Simulation summary

At the r2SCAN+rVV10 level, tetragonal FePt (001) on top of orthorhombic SrNbO3 (010) shows a work per unit area to separate the interface into two free surfaces of 3.46 J/m², a minimum distance across the interface d_min of 2.00 Å and an interfacial contact potential of 2.16 eV.
At the dielectric-dependent PBE0 level, a SiN1.04O0.44 gate dielectric on Si (remark: a learned potential made the glass; this method failed its lab check) shows a calculated insulator bandgap E_g of 5.788 eV.
According to r2SCAN+rVV10 with HSE06 band edges, a film of tetragonal Nb4N5 (001) on cubic InSb (110) (remark: this method failed a lab check: a barrier's change between two metals on one substrate) has a Φ_Bn of -0.27 eV and a Φ_Bp of 0.35 eV.
According to r2SCAN+rVV10 with HSE06 band edges, monolayer SnSe2 on Ag(100) (remark: this method failed a lab check: a barrier's change between two contacts, against spectra) has a Φ_Bn of 0.017 eV and a Φ_Bp of 1.418 eV.
At the DFT-r2SCAN level, a TaRh3/Ge (100) Schottky junction shows an interface energy per unit area of 0.54 J/m².
At the r2SCAN+rVV10 level, hexagonal TaB2 (0001) on top of tetragonal Pb2ZrTiO6 (100) [perovskite (110)] shows a minimum distance across the interface d_min of 2.03 Å.
At the r2SCAN+rVV10 level, Pca21 ZrO2(100) on Im-3m W(100) (remark: this method missed its lab check) shows a static ε_zz of the film (z along the normal) of 20.9.
According to r2SCAN+rVV10, cubic ZnS (110) on top of tetragonal CdZnTe2 (100) [zincblende (110)] has a work per unit area to separate the interface into two free surfaces of 0.21 J/m², a minimum distance across the interface d_min of 2.72 Å and a potential step due to the interface dipole of 0.21 eV.
According to r2SCAN+rVV10, I4/mmm Ca4Bi2O(001) on Pnma Ca2Ge(100) has a work per unit area to separate the interface into two free surfaces of 1.03 J/m², a minimum distance across the interface d_min of 3.00 Å and a potential step due to the interface dipole of 1.59 eV.
According to DFT-r2SCAN, largely disordered Ni3Zr on amorphous HfO2 with 2 O/nm² between them (remark: a learned potential made the glass) has a workfunction of the detached gate metal of 3.879 eV and an unrelaxed W_sep of 3.406 J/m².
According to r2SCAN with HSE06 band edges, a BeCu/F-terminated diamond (100) Schottky junction (remark: this method failed its lab check) has a Φ_Bn of 1.72 eV and a Φ_Bp of 3.58 eV.
According to r2SCAN+rVV10, cubic HfN (100) on top of rhombohedral CuAlO2 (01-12) has a minimum distance across the interface d_min of 2.10 Å and a potential step due to the interface dipole of -1.11 eV.